- CrPO5 in Cc, Mo substituting for Cr, 1 in 4: HSE calculated widest band gap in the vicinity of the Fermi level 2.181 eV, calculated ε(lowest unoccupied) − ε(highest occupied) 2.181 eV, net magnetic moment of the simulation cell (spin only) 4 μ_B, maximum spin magnetic moment on a single atom 1.666 μ_B
- Ga3In5N8 in Pm, S replacing N (site 7 of 8), 1 out of 16: HSE calculated widest band gap in the vicinity of the Fermi level 0.969 eV, calculated ε(lowest unoccupied) − ε(highest occupied) 0.000 eV
- CuRbCl3 in C2/c: sX-LDA (remark: doubtful) calculated widest band gap in the vicinity of the Fermi level 4.267 eV
- CrLiS2 in C2/m: r²SCAN calculated widest band gap in the vicinity of the Fermi level 1.581 eV, calculated ε(lowest unoccupied) − ε(highest occupied) 1.581 eV